| Formula | Space group | System | Method | Net magnetic moment [μB per atom] |
|---|---|---|---|---|
| CeLaSe₂Ta₂ | #99 | on the lattice of CeLaTa2Te2 | DFT-LDA | 0.00 |